Calculated properties

cristobalite-like GeSe2 (space group I-42d), Mg on Ge's site by DD-RSH-CAM → distance from the Mg atom to its nearest neighbour, Se (charge 0) 2.44 Å, displacement of the Mg atom from the lattice site (charge 0) 1.59 Å, distance from the Mg atom to its nearest neighbour, Se (charge -2) 2.53 Å, displacement of the Mg atom from the lattice site (charge -2) 0.01 Å